## gas-phase dissociative ionization e⁻ + Si(NH2)(OMe)2 → Si(NH2)(OMe)⁺ + OCH3 + 2 e⁻
B2GP-PLYP-D3(BJ)//ωB97X-D3(BJ) results
remark: not checked against measurements
thermodynamic threshold (T = 0 K): 11.05 eV

## amidine formation on Ru(10-11) via Me-amd(ad) + H$_{2}$O(ad) → HMe-amd(ad) + OH(ad), HMe-amd: N,N'-dimethylacetamidine, Me-amd: N,N'-dimethylacetamidinate
r2SCAN+rVV10//rev-vdW-DF2 results
remark: the same calculation in rev-vdW-DF2 missed its lab check
reaction barrier referenced to the separately adsorbed reactants: 0.53 eV

## a-Si$_{3}$N$_{4}$ with 4.3 NH$_{2}$/nm² and 4.3 NH/nm², reaction WCl5 → WCl5* (in which the surface's Si-N bond parts), in-plane cell area 1.16 nm², pressure of the gas 10 Pa
transition-state theory on HSE06-D3(BJ)//r2SCAN+rVV10 results
remark: r2SCAN+rVV10 missed its lab check on sticking probabilities; includes a surface proton's move; its edge-sharing tetrahedra may be unusually reactive; one patch of a glass that a learned potential made; the product can fall back, so it assumes a further step that takes 1 s; the slab has a lower form; with estimated vibrations
log10(net TOF / s⁻¹) at 150 °C, without competing reactions: -7.7
log10(net TOF / s⁻¹) at 250 °C, without competing reactions: -6.2
log10(net TOF / s⁻¹) at 350 °C, without competing reactions: -5.3
log10(net TOF / s⁻¹) at 450 °C, without competing reactions: -4.6

## substitutional Ti–Te vacancy complex, with Ti at the Mo site, in freestanding monolayer 2H-MoTe$_{2}$
HSE06 results
remark: a charge is only barely stable
upper end of the range of stable charges: 1 e
most negative thermodynamically stable charge: -2 e

## H/Si(100)-(2×1) at 1 ML coverage (one H on each dimerized Si), band of the Si-Si stretch of Si bonded to three C and Si (mixed with the motion of the slab's own bonds; one mode per cell) at the reacting site after the step Si-H* + SiMe3Cl → Si-SiMe3* + HCl, cell area 1.2 nm²
PBEsol results
remark: the product may have lower forms; less sure, as it couples to atoms that were held
harmonic frequency ω: 428 cm-1

## indium gallium zinc oxide (ZnInGaO$_{4}$) (R3m, #160), tungsten replacing gallium, ordered host, 1×10²⁰ defects per cm³ in charge state +3, at 300 K, within the RTA, excluding free-carrier scattering
HSE06 (partly with r2SCAN force constants) + T-matrix and Boltzmann transport results
remark: the same calculation in r2SCAN missed its lab check on dopants that give free carriers; the defect's scattering is probably a little low; the real, disordered material conducts heat much less well
frequency at which the cumulative κ$_{L}$ reaches 50% of its total: 1.3 THz
phonon mean free path Λ corresponding to a normalized cumulative thermal conductivity of 50%: 230 nm

## gas-phase reaction NO → N + O
r2SCAN-D4//PBE0-D3(BJ) results
remark: not checked against measurements
heat of reaction, ΔH, at 298 K: 627.1 kJ mol⁻¹

## Si dangling bond (backed by two Si and one O) near the interface of SiO2 on Si(001) (model 3), 0.7 Å into the Si from interface 2, total charge 0, reaction: Si• + H2O → Si-OH + H
HSE06 results
remark: one path at one site in one model; the released atom ends up bonded, not free; an end point may not be fully relaxed; more than one step, with one saddle converged; the path dips below its end; not checked against measurements
reverse activation energy: 0.89 eV

## HCOOH(ads) on bare monoclinic-phase WO$_{3}$(001), molecular adsorption, coverage 0.92 nm⁻²
r2SCAN+rVV10 results
ΔE$_{ads}$ (negative means binding): -1.28 eV

## Langmuir–Hinshelwood step HCOOH* + Cl* → HCOO* + HCl* on the (110) surface of Mo precovered with 8.0 Cl per nm², surface cell area 1.12 nm²
rev-vdW-DF2 results
remark: the barrier may be far too high, as the path may not begin at the reactant's lowest pose; the layer rearranges into a higher form than its reference, and a lower one may exist
oxygen-hydrogen distance in the activated complex (bond being broken): 1.32 Å
hydrogen-chlorine distance in the activated complex (bond being formed): 1.46 Å
magnitude of the imaginary frequency at the transition state in the rigid-slab approximation: 95 cm-1
total net Bader charge of the adsorbed species in the TS geometry: -0.73 e
ZPVE correction to the forward barrier height: -0.14 eV

## diamond-cubic Ge (Fd-3m), N on Ge's site, at the measured lattice, charge 0, spin 1/2, about C3v symmetry, nucleus: Ge with 4 Ge at 2.45 to 2.46 Å, 8.26 Å from the atom with the most spin, mean of 6 alike
HSE06 results
remark: probably depends on the cell's size; sensitive to the k-mesh
spin-up minus spin-down electron count in the atom's Voronoi cell: 0.006 electrons
local s-channel spin population (PAW-sphere projection): 0.002 electrons
PAW-sphere p spin population of the atom: 0.001 electrons

## rhodium silicide (RhSi) (Pnma, #62), interstitial nitrogen diffusion
RPBE on rescaled r2SCAN geometries results
remark: not checked against measurements
activation barrier for 3D migration neglecting zero-point vibrational energy: 1.63 eV
E$_{m}$ for 3D diffusion (incl. r2SCAN ZPE): 1.59 eV